Simulation summary

We ran RPBE//rev-vdW-DF2 on the reaction Hf(CpH)Cl2* → HfCl2* + CpH* on Hf/N-terminated HfN(100) (remark: this method puts whole depositions too far uphill) and found that its ΔE of reaction with adsorbates at infinite separation is 0.61 eV.
We ran RPBE//rev-vdW-DF2 on the reaction Ni(tmeda)Cl2(g) + 4/7 N2O(g) → Ni(s) + 6/7 tmeda(g) + 2/7 HCN(g) + 4/7 CO(g) + 4/7 N2(g) + 2 HCl(g) (tmeda: tetramethylethylenediamine) (remark: this method missed its lab check, putting depositions too far uphill) and found that its reaction energy without zero-point or thermal corrections is 0.19 eV, its ΔG at 200 °C with each gas at 1 bar is -2.26 eV, its ΔG at 300 °C with each gas at 1 bar is -2.69 eV and its ΔG at 400 °C with each gas at 1 bar is -3.13 eV.
We ran RPBE on rescaled rev-vdW-DF2 geometries on subsurface C interstitial in W(100) (1.2 C atoms/nm², most stable site up to 2.15 Å deep) (remark: the same calculation in rev-vdW-DF2 missed its lab check on pure metals) and found that its C absorption energy relative to CH4(g) − 2 H2(g) (negative if exothermic) is 2.15 eV and its ΔE vs. C(ads) is 2.07 eV.
When P-4m2 InAlP2 with 6.8×10²⁰ Ge atoms/cm³ occupying 6.25% of the In positions (ordered alloy, periodic array of neutral dopants, at the undoped r2SCAN lattice, no spin-orbit coupling) is calculated with LAK on r²SCAN geometries (remark: not checked against measurements), the doping-induced valence band edge shift (aligned at the host cores) is -0.027 eV, the spectral weight retained by the valence band edge is 98 %, the Ge-projected weight of the valence-band edge is 0.4 %, the difference in valence band edge energy between spin channels (minority minus majority) is 0.015 eV, the shift of the conduction band minimum on doping, referenced to the host atomic cores is -0.053 eV and the unfolded spectral weight of the conduction band minimum is 96 %.
We ran r²SCAN ΔSCF on r²SCAN+rVV10 geometries on a Cl atom (bonded to 3 Co of the surface; one of 2 alike) of the adsorbed product of the step SiH2Cl* → SiH2* + Cl* (earlier: SiH2Cl2 dissociates at its bond to Cl) on bare Co(0001) (coverage 1.19 per nm²) (remark: not checked against measurements; the product may have lower forms) and found that its ΔBE(Cl 2p3/2) vs. Cl bonded to Si in SiH2Cl2(g) (adsorbate-free surface work function Φ added) is -2.80 eV, its Cl 2p3/2 BE shift, initial-state part (adsorbate-free surface WF added, reference: Cl bonded to Si in gas-phase SiH2Cl2) is 0.58 eV and its Cl 2p3/2 BE shift due to final-state effects, referenced to Cl bound to Si in SiH2Cl2 vapor (WF of the adsorbate-free surface added to the BE) is -3.38 eV.
When a Ga atom (neighbours O at 1.91, 1.92 and 2.04 Å; H at 1.53 Å; nearest metal Ga at 3.15 Å; 1.53 Å from the defect) at an O vacancy with one H 2.5 Å away (charge -1; as H on metal; the missing O was bonded to 2 Ga and 1 Zn; the metals nearest to the vacant site are Ga at 1.4 Å, Zn at 1.6 Å, Ga at 2.9 Å, Ga at 3.4 Å and Zn at 3.4 Å) in a-InGaZnO (In:Ga:Zn = 2:3:1) is calculated with r²SCAN (remark: not checked against measurements; a learned potential made the glass; metals trap two of the electrons, and in HSE06 such forms are almost never as stable as charge +1; without the cell's charged background, about 0.2 eV higher per unit of positive charge; with the core hole its sign may differ), the initial-state chemical shift of the Ga 1s binding energy from its mean in the defect-free film is 0.37 eV and the defect-induced initial-state shift in the Ga 1s binding energy of the same atom is -0.04 eV.
We ran LAK on r²SCAN geometries on a Ga atom (bonded to 4 O; 2.50 Å from the defect) at an O vacancy with one H 2.7 Å away (charge -1; as H on metal; the missing O was bonded to 1 In, 1 Ga and 1 Zn; the metals nearest to the vacant site are Zn at 1.8 Å, In at 1.8 Å, In at 2.8 Å, In at 2.9 Å and Ga at 3.1 Å) in amorphous In-Ga-Zn oxide (In:Ga:Zn = 4:2:3) (remark: such values missed their lab check; a learned potential made the glass; metals trap two of the electrons, and in HSE06 such forms are almost never as stable as charge +1; the sign means little, as η is near 1) and found that its quadrupole interaction constant C_Q of the ⁷¹Ga nucleus is 14.7 MHz.
When an added Rh atom in cobalt disilicide (space group Fm-3m) (having taken the site of one Co, which it pushed off) is calculated with r²SCAN, the off-site displacement of Rh relative to the nearest Co site of the defect-free lattice is 0.08 angstrom.
We ran rev-vdW-DF2 on Ru(CO)5 on NH-precovered Ru(0001) (7.5 NH/nm²) (1.59 nm² cell) (remark: a ligand is bound by another atom than usual; an adsorbed state may be short-lived; it may split as it lands; the layer has a lower arrangement that the search missed) and found that its shortest adsorbate-surface Ru-Ru bond length is 2.64 angstrom, its shortest C–Ru bond length between adsorbate and surface is 2.03 angstrom, its internal Ru-O bond length of the adsorbate is 2.30 angstrom, its max. C-O bond length (adsorbate) is 1.24 angstrom and its max. Ru-C bond length (adsorbate) is 1.99 angstrom.
We ran r²SCAN on a Zn atom (bonded to 4 O at 1.93 to 2.03 Å) in amorphous gallium zinc oxide with an atomic Ga:Zn ratio of 2:1 (defect-free, quenched sample 4) (remark: such values missed their lab check; a learned potential made the glass) and found that its nuclear quadrupole coupling constant C_Q of ⁶⁷Zn is -14.6 MHz and its quadrupolar asymmetry parameter ηQ is 0.82.
When TS1 of aqueous Si-Si oxidation by H2O2 in the Si cluster model Si(SiH3)(OH)2-SiH3 (1 further explicit water, etchant at 1 mol/L, multistep oxidation; at this point: Si-O forms and 2 H transfers) is calculated with B3LYP-D4/C-PCM, the r(Si–Si_leaving) is 2.370 angstrom, the magnitude of the imaginary wavenumber is 267 cm⁻¹, the incipient Si–O bond length is 1.898 angstrom and the ∠(incoming group···central atom–leaving group) is 83 deg.
When the dissociation of adsorbed TiF4 into adsorbed TiF3 and F on the Ti-covered, Al-terminated Al3Ti(110) surface (17.9 Ti nm⁻²) (1.4 nm² cell) is calculated with r²SCAN+rVV10//rev-vdW-DF2 (remark: the same calculation in rev-vdW-DF2 missed its lab check on clean surfaces' barriers; the surface itself rearranges; may include the slab's own magnetism; the program warned about an electronic state), the apparent activation energy relative to the gas-phase reactant is -5.77 eV and the coverage-induced shift of the transition-state energy from its clean-surface value, both relative to the gas phase is -4.26 eV.
When an O atom (bonded to 3 Ga; to 1 In and 2 Ga without the defect; 2.46 Å from the defect) at an O vacancy with two H 4.0 and 5.8 Å away (charge +2; as one H on metal and a hydroxyl; the missing O was bonded to 3 Ga; the metals nearest to the vacant site are Ga at 2.1 Å, Ga at 2.2 Å, Ga at 2.6 Å, Ga at 2.8 Å and Ga at 3.0 Å) in amorphous In-Ga oxide (In:Ga = 1:5) is calculated with HSE06 on r²SCAN geometries (remark: such values missed their lab check; a learned potential made the glass; includes a lasting rearrangement of the glass), the electric quadrupole coupling constant C_Q of the O-17 nucleus is 5.47 MHz.
We ran HSE06 on Pt(i) migration in magnesium oxide (space group Fm-3m) (path: the lowest for long-range travel, charge +2) (remark: not checked against measurements) and found that its activation energy for migration is 0.99 eV, its ΔVm (> 0 if the migration barrier rises under compression) is -1.0 Å³, its lowest slope of migration energy vs. tensile biaxial strain in the (001) plane among hop orientations is -23 meV/%, its highest slope of migration energy vs. tensile biaxial strain in the (001) plane among hop orientations is 87 meV/%, its minimum strain derivative of the migration barrier over orientations, uniaxial stress along [110] (tensile strain positive) is -24 meV/% and its max. dE_m/dε over orientations (uniaxial stress ∥ [110], tensile ε > 0) is 107 meV/%.
When an O atom (bonded to 3 Ga; 3.35 Å from the defect) at an O vacancy (charge 0; the missing O was bonded to 3 Ga; nearest metals Ga at 1.4 Å, Ga at 1.5 Å, Ga at 2.8 Å, Ga at 3.2 Å and Ga at 3.3 Å) in Ga2O3 with an amorphous structure is calculated with r²SCAN (remark: such values missed their lab check; a learned potential made the glass), the electric quadrupole coupling constant C_Q of the O-17 nucleus is 4.27 MHz and the quadrupolar asymmetry parameter ηQ is 0.57.
When a vacancy of Al next to a vacancy of N in wurtzite AlN (space group P63mc) (net spin 0 μB at charge +2 and 1 μB at charge +1) is calculated with DD-r²SCAN (remark: the spin is unsure; may be a broken-symmetry spin state), the (1+/2+) double donor level above the valence band is 1.76 eV and the (1+/2+) double donor level below the conduction band is 4.89 eV.